DFT results

BeCaO$_4$Si [I-4]
functional: DFT (PBE)
V/N: 11.8 Å^3/atom

MgMnSe2 [Pna21]
functional: r2SCAN+rVV10
V/N: 25.4 Å^3/atom